Simulation summary

Calculations on a Ga atom (bonded to 4 O; 3.73 Å from the defect) at interstitial H (charge -1; as a hydroxyl; nearest metals Zn at 2.5 Å, Ga at 2.5 Å, Ga at 2.5 Å, Ga at 2.6 Å and Ga at 2.8 Å) in amorphous GaZnO_x (Ga/Zn = 5/1) with HSE06 on r2SCAN geometries (remark: such values missed their lab check; a learned potential made the glass; metals trap two of the electrons; includes a lasting rearrangement of the glass) yield a C_Q(⁷¹Ga) of -21.7 MHz.

Calculations on gaseous IrOF (name: fluorooxoiridium) with binary-encounter-Bethe (BEB) theory on G0W0 levels//ωB97X-D3(BJ) (remark: not checked against measurements) yield a maximum of the total ionization cross section σ_ion(E) for electron collisions of 8.04 Å² and a position of the maximum in the electron ionisation cross-section of 90 eV.

Calculations on the reaction O-VOCl2* + NH3 → O-VOCl(NH2)* + HCl (co-reactant's ligand exchange; following O-H* + VOCl3 → O-VOCl2* + HCl; the grafted V is bonded to one O of the surface) on SiO2(101) surface (α-cristobalite) bearing 4.9 OH/nm² as single silanols (1.63 nm² cell) with ωB97M-V//r2SCAN+rVV10 (remark: not checked against measurements) yield an adsorption energy before reaction (negative if bound) of -0.86 eV, an E_rxn (separated products vs. separated reactants) of 0.46 eV, an overall reaction energy at the best site found, separated reactants to separated products of 0.31 eV, an energy change from separated reactants to products still adsorbed on the surface of 0.03 eV and a desorption energy of the gas-phase product of 0.43 eV.

Calculations on an O atom (neighbours Zn at 1.89 Å (which has 4 O), Ga at 1.90 Å (5 O), Zn at 1.94 Å (4 O); 3.5 Å from the defect) at an O vacancy (charge 0; the missing O was bonded to 1 Ga and 3 Zn; nearest metals Zn at 1.6 Å, Ga at 1.6 Å, Zn at 2.4 Å, Zn at 2.4 Å and Ga at 3.2 Å) in amorphous GaZnO_x (Ga/Zn = 1/5) with HSE06 ΔSCF on r2SCAN geometries (remark: not checked against measurements; a learned potential made the glass) yield an O 1s core-level shift (CLS) from the mean O binding energy in the pristine film of -0.46 eV.

Calculations on La on Si's site in Ti5Si3 in P63/mcm (rich limits set by the pure elements or spontaneous vacancies, ignoring other compounds) with DFT-r2SCAN (remark: not checked against measurements) yield a defect formation energy of dissolved La, Ti-rich chemical potentials, bulk La reference of 3.44 eV and a defect formation energy of dissolved La, Si-rich chemical potentials, bulk La reference of 5.61 eV.

With r2SCAN on r2SCAN+rVV10 geometries, we obtain for a C atom (bonded to 2 H and 2 F) of intact adsorbed CH2F2 on OH-terminated m-HfO2(-111) (terminal OH: 2.3 nm⁻², bridging OH: 2.3 nm⁻²) (coverage 0.76 per nm²) (remark: less sure, as electrons probably drifted into a level that the hole pulls down) a QTAIM charge of C in the presence of the core hole, including the hole's charge of 0.21 e and a Bader electron gain ΔN of the adsorbate in response to core ionization (overestimates the transferred charge) of 0.15.

Calculations on a Pt monomer on a pseudomorphic Cu monolayer supported on Pt(111) with transition-state theory on PBEsol (remark: not checked against measurements; the added element's arrangement is assumed; the prefactor is assumed, and may be tenfold off) yield a Γex per path for adatom exchange with a surface atom at 25 °C of 7.7e+09 s⁻¹, a Γex per path for adatom exchange with a surface atom at 100 °C of 3.7e+10 s⁻¹ and a Γex per path for adatom exchange with a surface atom at 250 °C of 2.4e+11 s⁻¹.

Calculations on an adlayer of dmap on Al/Cu-terminated θ-CuAl2(101) (1.88 nm² cell, dmap: 1-dimethylamino-2-propoxide) with optB88-vdW//rev-vdW-DF2 (remark: not checked against measurements) yield an adlayer energy of formation normalised per adsorbate, 0.5 adsorbates per nm², reference gases CH4, H2O, NH3 and H2 of 2.17 eV, an adlayer energy of formation normalised per adsorbate, 1.1 adsorbates per nm², reference gases CH4, H2O, NH3 and H2 of 2.35 eV, an adlayer energy of formation normalised per adsorbate, 1.6 adsorbates per nm², reference gases CH4, H2O, NH3 and H2 of 2.50 eV, an adlayer energy of formation normalised per adsorbate, 2.1 adsorbates per nm², reference gases CH4, H2O, NH3 and H2 of 2.61 eV, an adlayer energy of formation normalised per adsorbate, 2.7 adsorbates per nm², reference gases CH4, H2O, NH3 and H2 of 2.70 eV and an adlayer energy of formation normalised per adsorbate, 4.3 adsorbates per nm², reference gases CH4, H2O, NH3 and H2 of 2.98 eV.